First-principles data

Compound, Space group, System, measured, Theory, Remark, Calculated smallest valence-to-conduction band gap at the same k-point [eV]
diamond-cubic Ge, Fd3̄m, "(001) surface, slab thickness 7.1 Å, H-passivated", -, optB88-vdW, -, 1.481
SiGe₅C₆, P31m, "(101̄0) surface, 4.8 Å thick film", -, DFT-PBEsol, doubtful: the gap is so narrow that the bands may be crossed or inverted, 0.416
CdZn₂SeTe₂, P3m1, "(112̄0) surface, 4.3 Å thick film", -, DFT-HSE06, -, 3.141
Na₅LiC₆, Imm2, -, -, DFT (LDA), -, 3.348
MgC₂, I4/mmm, "(001) surface, 14.1 Å thick film", -, DFT-PBE, -, 2.419
delafossite YCuO₂, R3̄m, "(112̄0) surface, 5.3 Å thick film", -, revPBE, -, 1.916
Al₄GeO₈, C2/m, "(001) surface, 7.6 Å thick film", -, HSE06@PBE, -, 3.702
B1 ZnO, -, "(001) surface, 19.2 Å thick film", "bulk ZnO (wurtzite, P63mc): band gap = 3.2 eV", HSE06@PBE, -, 3.801